MoSb (P-6m2); GGA-PBEsol; ab-plane electron-phonon resistivity at 300 K 21.70 μΩ cm; phonon-induced electrical resistivity in the c direction at 300 K 20.77 μΩ cm; λe-ph 0.355; electron mean free path at 300 K 7.955 nm
Ag3Ga (P-3m1); GGA-PBEsol (remark: doubtful); ab-plane electron-phonon resistivity at 300 K 5.958 μΩ cm
sederholmite (NiSe); r2SCAN meta-GGA; ab-plane electron-phonon resistivity at 300 K 39.05 μΩ cm; phonon-induced electrical resistivity in the c direction at 300 K 22.92 μΩ cm; λe-ph 0.789; electron mean free path at 300 K 3.868 nm
body-centered cubic V, biaxial ε∥ = -0.5%, (001) plane; GGA-PBEsol; ab-plane electron-phonon resistivity at 300 K 23.40 μΩ cm; phonon-induced electrical resistivity in the c direction at 300 K 23.64 μΩ cm; electron mean free path at 300 K 1.636 nm [lab value: unstrained V (Im-3m): resistivity 19.9 μΩ cm (293 K); unstrained V (bcc, Im-3m): resistivity 20 μΩ cm (300 K)]
Na (P63/mmc); r2SCAN meta-GGA; ab-plane electron-phonon resistivity at 300 K 2.826 μΩ cm; phonon-induced electrical resistivity in the c direction at 300 K 3.142 μΩ cm; λe-ph 0.167; electron mean free path at 300 K 48.87 nm [lab value: Na (Im-3m): resistivity 4.3 μΩ cm (273 K), resistivity 4.75 μΩ cm (298 K), electron–phonon coupling constant 0.16 (empirical, from tunnelling, Tc and specific heat)]
PtRu2 (P-3m1); GGA-PBEsol; ab-plane electron-phonon resistivity at 300 K 7.877 μΩ cm; phonon-induced electrical resistivity in the c direction at 300 K 15.39 μΩ cm; λe-ph 0.510; electron mean free path at 300 K 5.769 nm
CMoNTa (P3m1); r2SCAN meta-GGA; ab-plane electron-phonon resistivity at 300 K 32.42 μΩ cm; phonon-induced electrical resistivity in the c direction at 300 K 36.25 μΩ cm; λe-ph 0.364; electron mean free path at 300 K 7.831 nm
OsO2 (P42/mnm); r2SCAN meta-GGA; ab-plane electron-phonon resistivity at 300 K 17.44 μΩ cm; phonon-induced electrical resistivity in the c direction at 300 K 23.19 μΩ cm; λe-ph 0.320; electron mean free path at 300 K 10.68 nm [lab value: resistivity 60 μΩ cm (single crystal, 300 K, approximate value), resistivity 60 μΩ cm (300 K)]